DFT results

Within PET-OMAD-S (machine-learned potential), AuGaPAs(112̄0) (R3m, rhombohedral) (3.9 Å thick film) is found to have a surface energy of 0.58 J m⁻².
The (010) surface of Al2B2As3Sb (Cm) (3.7 Å film) was studied in SevenNet-l3i5 (machine-learned potential), where its surface energy equals 0.47 J m⁻².
Within r2SCAN, Mg₂Hg₂ZnTe₅(010) (Cm, monoclinic) (6.8 Å thick film) (remark: doubtful: it includes the strain energy of another functional's geometry) is found to have a surface energy of 0.28 J m⁻².
ZrPtSi₂(010) (Pmn2₁, orthorhombic) (11.6 Å thick film) was studied in PBE, where its surface energy equals 1.71 J m⁻².
Within PBE+D3, AlBP₂(100) (C2/m, monoclinic) (11.7 Å thick film) (remark: doubtful: it includes the strain energy of another functional's geometry) is found to have a surface energy of 0.96 J m⁻².
Within PET-MAD-S 1.6+D3(BJ) (machine-learned potential), Mg₆SeTe₅(101̄0) (P3̄m1, trigonal) (3.6 Å thick film) is found to have a surface energy of 0.58 J m⁻².
The (100) face of stishovite (SiO₂) (10.6 Å thick film) was studied in PET-OMat-S (machine-learned potential), where its surface energy equals 1.00 J m⁻². When SiO2 (phase not stated) is measured, the mean surface energy is 0.3 J/m².
Within MACE-MPA-0 (machine-learned potential), RhB(101̄0) (P6₃/mmc, hexagonal) (5.8 Å thick film) is found to have a surface energy of 2.51 J m⁻².
Within PBE, NiAgCu₂(101̄0) (P3̄m1, trigonal) (4.6 Å thick film) is found to have a surface energy of 1.12 J m⁻².
TaNb₂CN₂(001) (Immm, orthorhombic) (14.2 Å thick film) was studied in PBE, where its surface energy equals 1.65 J m⁻².
Within LDA, the (11-20) surface of PbSnSTe (R3m) (8.8 Å film) is found to have a surface energy of 0.38 J m⁻².
CoCu(112̄0) (R3̄m, rhombohedral) (8.6 Å thick film) was studied in MEAM (force field), where its surface energy equals 1.69 J m⁻².
LaTh₃Zn₂(110) (Fmm2, orthorhombic) (7.3 Å thick film) was studied in PBEsol, where its surface energy equals 1.26 J m⁻².
InBi(001) (P4/nmm, tetragonal) (14.6 Å thick film) was studied in PET-OMAD-S (machine-learned potential), where its surface energy equals 0.24 J m⁻².
Within r2SCAN, Cu₄Al(101̄1) (R3̄m, rhombohedral) (6.8 Å thick film) (remark: doubtful: it includes the strain energy of another functional's geometry) is found to have a surface energy of 1.39 J m⁻².
Within PET-OMAD-S (machine-learned potential), CdHgZn₂S₄(112̄0) (P3m1, trigonal) (9.8 Å thick film) is found to have a surface energy of 0.30 J m⁻².
IrTe₂(001) (C2/m, monoclinic) (8.8 Å thick film) was studied in PET-MAD-S 1.6 (machine-learned potential), where its surface energy equals 0.82 J m⁻².
CoNiB₂(010) (Amm2, orthorhombic) (7.2 Å thick film) was studied in PBE (remark: doubtful: it includes the strain energy of another functional's geometry), where its surface energy equals 2.85 J m⁻².
Within r2SCAN, the (100) surface of WTiO4 (Imm2) (6.0 Å film) (remark: doubtful: it includes the strain energy of another functional's geometry) is found to have a surface energy of 0.61 J m⁻².
The (10-10) surface of hexagonal FeGe (P6/mmm) (14.3 Å film) was studied in LDA (remark: doubtful: it includes the strain energy of another functional's geometry), where its surface energy equals 2.02 J m⁻².
Ga₅P₂As₃(100) (Imm2, orthorhombic) (3.9 Å thick film) was studied in PBEsol+D3(BJ) (remark: doubtful: it includes the strain energy of another functional's geometry), where its surface energy equals 0.87 J m⁻².
Within PBEsol, ScAlN₂(112̄0) (R3̄m, rhombohedral) (6.1 Å thick film) is found to have a surface energy of 2.66 J m⁻².
Ga₃AsSb₂(112̄0) (P3m1, trigonal) (4.2 Å thick film) was studied in CHGNet 0.3.0 (machine-learned potential), where its surface energy equals 0.26 J m⁻².
Within PBEsol, 2H-Ag(0001) (11.8 Å thick film) is found to have a surface energy of 1.00 J m⁻². Experimentally, Ag (Fm-3m) has a mean surface energy of 1.14 J/m² (crystal-vapor).